Sr2Ni5Zn12 (R-3m) was studied in r2SCAN, where its unscreened plasma frequency equals 3.70 eV, its Fermi-surface rms average of vF equals 4.28 ×10⁵ m/s, its ρ·λ equals 16.2 ×10⁻¹⁶ Ω m², its smallest intraband plasma frequency equals 3.05 eV, its maximum Drude plasma frequency equals 4.75 eV and its product of resistivity and electron mean free path along the most favourable axis equals 10.5 ×10⁻¹⁶ Ω m².
PaSc3Tc3 (R3m) was studied in r2SCAN, where its unscreened plasma frequency equals 3.40 eV, its Fermi-surface rms average of vF equals 3.05 ×10⁵ m/s, its ρ·λ equals 14.4 ×10⁻¹⁶ Ω m², its smallest intraband plasma frequency equals 3.26 eV, its maximum Drude plasma frequency equals 3.47 eV and its product of resistivity and electron mean free path along the most favourable axis equals 13.8 ×10⁻¹⁶ Ω m².
Within r2SCAN, Fe4Sc3Ge2Si2 (Immm) is found to have an unscreened plasma frequency of 1.93 eV, a Fermi-surface rms average of vF of 1.86 ×10⁵ m/s, a ρ·λ of 26.7 ×10⁻¹⁶ Ω m², a smallest intraband plasma frequency of 1.71 eV, a maximum Drude plasma frequency of 2.30 eV and a product of resistivity and electron mean free path along the most favourable axis of 19.4 ×10⁻¹⁶ Ω m².
NiBaP (Cmce) was studied in r2SCAN, where its unscreened plasma frequency equals 0.33 eV, its Fermi-surface rms average of vF equals 2.58 ×10⁵ m/s, its smallest intraband plasma frequency equals 0.13 eV, its maximum Drude plasma frequency equals 0.48 eV and its product of resistivity and electron mean free path along the most favourable axis equals 898 ×10⁻¹⁶ Ω m².
YSc5In3 (P63/mcm) was studied in r2SCAN, where its unscreened plasma frequency equals 2.25 eV, its Fermi-surface rms average of vF equals 2.26 ×10⁵ m/s, its ρ·λ equals 24.6 ×10⁻¹⁶ Ω m², its smallest intraband plasma frequency equals 2.01 eV, its maximum Drude plasma frequency equals 2.67 eV and its product of resistivity and electron mean free path along the most favourable axis equals 17.3 ×10⁻¹⁶ Ω m².
Within r2SCAN, CrMo3B4 (Imm2) is found to have an unscreened plasma frequency of 2.73 eV, a Fermi-surface rms average of vF of 2.97 ×10⁵ m/s, a ρ·λ of 21.1 ×10⁻¹⁶ Ω m², a smallest intraband plasma frequency of 2.52 eV, a maximum Drude plasma frequency of 2.90 eV and a product of resistivity and electron mean free path along the most favourable axis of 18.9 ×10⁻¹⁶ Ω m².
MnFe2Sb (Fm-3m) was studied in r2SCAN, where its unscreened plasma frequency equals 3.56 eV, its Fermi-surface rms average of vF equals 3.18 ×10⁵ m/s and its ρ·λ equals 13.4 ×10⁻¹⁶ Ω m².
Within r2SCAN, Zr5Si2P2 (Cmce) is found to have an unscreened plasma frequency of 2.19 eV, a Fermi-surface rms average of vF of 3.49 ×10⁵ m/s, a ρ·λ of 37.8 ×10⁻¹⁶ Ω m², a smallest intraband plasma frequency of 1.81 eV, a maximum Drude plasma frequency of 2.49 eV and a product of resistivity and electron mean free path along the most favourable axis of 30.9 ×10⁻¹⁶ Ω m².
Within r2SCAN, In5MgLa6 (Cmmm) is found to have an unscreened plasma frequency of 2.43 eV, a Fermi-surface rms average of vF of 3.34 ×10⁵ m/s, a ρ·λ of 32.6 ×10⁻¹⁶ Ω m², a smallest intraband plasma frequency of 2.27 eV, a maximum Drude plasma frequency of 2.58 eV and a product of resistivity and electron mean free path along the most favourable axis of 30.3 ×10⁻¹⁶ Ω m².
Within r2SCAN, SrScPd2Al (I-4m2) is found to have an unscreened plasma frequency of 3.84 eV, a Fermi-surface rms average of vF of 4.37 ×10⁵ m/s, a ρ·λ of 15.6 ×10⁻¹⁶ Ω m², a smallest intraband plasma frequency of 3.55 eV, a maximum Drude plasma frequency of 3.98 eV and a product of resistivity and electron mean free path along the most favourable axis of 14.6 ×10⁻¹⁶ Ω m².
Within r2SCAN, Pt4Sr2Ge3Sb (P-4m2) is found to have an unscreened plasma frequency of 4.53 eV, a Fermi-surface rms average of vF of 6.16 ×10⁵ m/s, a ρ·λ of 15.6 ×10⁻¹⁶ Ω m², a smallest intraband plasma frequency of 2.47 eV, a maximum Drude plasma frequency of 5.26 eV and a product of resistivity and electron mean free path along the most favourable axis of 11.3 ×10⁻¹⁶ Ω m².
Within r2SCAN, Pd9MgY2 (P4/mmm) is found to have an unscreened plasma frequency of 4.06 eV, a Fermi-surface rms average of vF of 3.70 ×10⁵ m/s, a ρ·λ of 13.7 ×10⁻¹⁶ Ω m², a smallest intraband plasma frequency of 3.39 eV, a maximum Drude plasma frequency of 4.36 eV and a product of resistivity and electron mean free path along the most favourable axis of 12.7 ×10⁻¹⁶ Ω m².
PtLaP (P-6m2) was studied in r2SCAN, where its unscreened plasma frequency equals 2.58 eV, its Fermi-surface rms average of vF equals 3.60 ×10⁵ m/s, its ρ·λ equals 32.2 ×10⁻¹⁶ Ω m², its smallest intraband plasma frequency equals 2.14 eV, its maximum Drude plasma frequency equals 2.77 eV and its product of resistivity and electron mean free path along the most favourable axis equals 29.6 ×10⁻¹⁶ Ω m².
Within r2SCAN, Au4Mg (Imma) is found to have an unscreened plasma frequency of 6.73 eV, a Fermi-surface rms average of vF of 10.4 ×10⁵ m/s, a ρ·λ of 12.2 ×10⁻¹⁶ Ω m², a smallest intraband plasma frequency of 6.19 eV, a maximum Drude plasma frequency of 7.50 eV and a product of resistivity and electron mean free path along the most favourable axis of 10.4 ×10⁻¹⁶ Ω m².
Within r2SCAN, ZnZr4Mg (P4/mmm) is found to have an unscreened plasma frequency of 3.42 eV, a Fermi-surface rms average of vF of 3.16 ×10⁵ m/s, a ρ·λ of 14.7 ×10⁻¹⁶ Ω m², a smallest intraband plasma frequency of 2.75 eV, a maximum Drude plasma frequency of 3.70 eV and a product of resistivity and electron mean free path along the most favourable axis of 12.3 ×10⁻¹⁶ Ω m².
InIr2Zr2 (P4/mbm) was studied in r2SCAN, where its unscreened plasma frequency equals 4.27 eV, its Fermi-surface rms average of vF equals 5.09 ×10⁵ m/s, its ρ·λ equals 14.8 ×10⁻¹⁶ Ω m², its smallest intraband plasma frequency equals 4.11 eV, its maximum Drude plasma frequency equals 4.34 eV and its product of resistivity and electron mean free path along the most favourable axis equals 13.5 ×10⁻¹⁶ Ω m².
Within r2SCAN, Au6CuPt (P4/mmm) is found to have an unscreened plasma frequency of 6.64 eV, a Fermi-surface rms average of vF of 9.54 ×10⁵ m/s, a ρ·λ of 11.6 ×10⁻¹⁶ Ω m², a smallest intraband plasma frequency of 6.46 eV, a maximum Drude plasma frequency of 6.73 eV and a product of resistivity and electron mean free path along the most favourable axis of 11.2 ×10⁻¹⁶ Ω m².
NbVW (Imma) was studied in r2SCAN, where its unscreened plasma frequency equals 4.30 eV, its Fermi-surface rms average of vF equals 5.04 ×10⁵ m/s, its ρ·λ equals 14.9 ×10⁻¹⁶ Ω m², its smallest intraband plasma frequency equals 4.02 eV, its maximum Drude plasma frequency equals 4.58 eV and its product of resistivity and electron mean free path along the most favourable axis equals 14.1 ×10⁻¹⁶ Ω m².
Within r2SCAN, Pt5GeSb (P4/mmm) is found to have an unscreened plasma frequency of 3.51 eV, a Fermi-surface rms average of vF of 4.09 ×10⁵ m/s, a ρ·λ of 17.5 ×10⁻¹⁶ Ω m², a smallest intraband plasma frequency of 3.13 eV, a maximum Drude plasma frequency of 4.17 eV and a product of resistivity and electron mean free path along the most favourable axis of 12.4 ×10⁻¹⁶ Ω m².
Al11MnY (C2/m) was studied in r2SCAN, where its unscreened plasma frequency equals 4.03 eV, its Fermi-surface rms average of vF equals 5.08 ×10⁵ m/s, its ρ·λ equals 16.9 ×10⁻¹⁶ Ω m², its smallest intraband plasma frequency equals 3.18 eV, its maximum Drude plasma frequency equals 4.44 eV and its product of resistivity and electron mean free path along the most favourable axis equals 14.3 ×10⁻¹⁶ Ω m².
Within r2SCAN, GaCoPt2 (I4/mmm) is found to have an unscreened plasma frequency of 5.76 eV, a Fermi-surface rms average of vF of 8.54 ×10⁵ m/s, a ρ·λ of 14.2 ×10⁻¹⁶ Ω m², a smallest intraband plasma frequency of 5.02 eV, a maximum Drude plasma frequency of 7.01 eV and a product of resistivity and electron mean free path along the most favourable axis of 9.69 ×10⁻¹⁶ Ω m².
Within r2SCAN, Zn2RhBa3 (Pnma) is found to have an unscreened plasma frequency of 1.70 eV, a Fermi-surface rms average of vF of 2.21 ×10⁵ m/s, a ρ·λ of 42.1 ×10⁻¹⁶ Ω m², a smallest intraband plasma frequency of 1.34 eV, a maximum Drude plasma frequency of 2.24 eV and a product of resistivity and electron mean free path along the most favourable axis of 27.4 ×10⁻¹⁶ Ω m².
Within r2SCAN, GaRuCoCr (F-43m) is found to have an unscreened plasma frequency of 0.39 eV, a Fermi-surface rms average of vF of 1.25 ×10⁵ m/s and a ρ·λ of 449 ×10⁻¹⁶ Ω m².
Ag5Co3F12 (P-62m) was studied in r²SCAN+U, where its unscreened plasma frequency equals 0.52 eV, its Fermi-surface rms average of vF equals 0.44 ×10⁵ m/s, its ρ·λ equals 85.5 ×10⁻¹⁶ Ω m², its smallest intraband plasma frequency equals 0.30 eV, its maximum Drude plasma frequency equals 0.79 eV and its product of resistivity and electron mean free path along the most favourable axis equals 37.5 ×10⁻¹⁶ Ω m².
ScZnInSn (Pmmm) was studied in r2SCAN, where its unscreened plasma frequency equals 6.08 eV, its Fermi-surface rms average of vF equals 7.75 ×10⁵ m/s, its ρ·λ equals 11.4 ×10⁻¹⁶ Ω m², its smallest intraband plasma frequency equals 5.89 eV, its maximum Drude plasma frequency equals 6.20 eV and its product of resistivity and electron mean free path along the most favourable axis equals 10.9 ×10⁻¹⁶ Ω m².
RhFe4Zr (F-43m) was studied in r2SCAN, where its unscreened plasma frequency equals 3.23 eV, its Fermi-surface rms average of vF equals 2.72 ×10⁵ m/s, its ρ·λ equals 15.2 ×10⁻¹⁶ Ω m² and its spin polarization P of the electric current equals 21 %.
Ga4Pt3IrY2 (P-4m2) was studied in r2SCAN, where its unscreened plasma frequency equals 4.49 eV, its Fermi-surface rms average of vF equals 4.95 ×10⁵ m/s, its ρ·λ equals 13.8 ×10⁻¹⁶ Ω m², its smallest intraband plasma frequency equals 3.80 eV, its maximum Drude plasma frequency equals 4.79 eV and its product of resistivity and electron mean free path along the most favourable axis equals 12.3 ×10⁻¹⁶ Ω m².
YHfAu4 (P4/mmm) was studied in r2SCAN, where its unscreened plasma frequency equals 3.86 eV, its Fermi-surface rms average of vF equals 6.63 ×10⁵ m/s, its ρ·λ equals 22.5 ×10⁻¹⁶ Ω m², its smallest intraband plasma frequency equals 2.23 eV, its maximum Drude plasma frequency equals 4.45 eV and its product of resistivity and electron mean free path along the most favourable axis equals 17.0 ×10⁻¹⁶ Ω m².
Within r2SCAN, V2CuTe4 (Pm) is found to have an unscreened plasma frequency of 2.18 eV, a Fermi-surface rms average of vF of 3.24 ×10⁵ m/s, a ρ·λ of 38.1 ×10⁻¹⁶ Ω m², a smallest intraband plasma frequency of 1.80 eV, a maximum Drude plasma frequency of 2.58 eV and a product of resistivity and electron mean free path along the most favourable axis of 24.5 ×10⁻¹⁶ Ω m².
Within r2SCAN, Ni16Zr6Si7 (Fm-3m) is found to have an unscreened plasma frequency of 1.93 eV, a Fermi-surface rms average of vF of 1.81 ×10⁵ m/s and a ρ·λ of 26.7 ×10⁻¹⁶ Ω m².
Ni2YbB2C (I4/mmm) was studied in r2SCAN, where its unscreened plasma frequency equals 3.08 eV, its Fermi-surface rms average of vF equals 3.01 ×10⁵ m/s, its ρ·λ equals 17.0 ×10⁻¹⁶ Ω m², its smallest intraband plasma frequency equals 3.04 eV, its maximum Drude plasma frequency equals 3.11 eV and its product of resistivity and electron mean free path along the most favourable axis equals 16.7 ×10⁻¹⁶ Ω m².
Within r2SCAN, Ca2RuPtN (P4/mmm) is found to have an unscreened plasma frequency of 6.28 eV, a Fermi-surface rms average of vF of 8.34 ×10⁵ m/s, a ρ·λ of 10.6 ×10⁻¹⁶ Ω m², a smallest intraband plasma frequency of 5.89 eV, a maximum Drude plasma frequency of 7.00 eV and a product of resistivity and electron mean free path along the most favourable axis of 8.00 ×10⁻¹⁶ Ω m².